* m-HfO₂, Sc_Hf-V_O associate, charge +2, spin 1/2, on the O site with 3 Hf at a mean 2.08 Å, about C1 symmetry, nucleus: Sc with 6 O at 2.04 to 2.17 Å, part of the defect, 2.17 Å from the atom with the most spin: PBEsol on HSE06 geometries (remark: transition-metal guests' couplings missed their lab check) ⁴⁵Sc isotropic hfc constant -9.41 MHz, axial anisotropic part b of the scandium-45 hyperfine tensor (A∥ = a + 2b) 1.21 MHz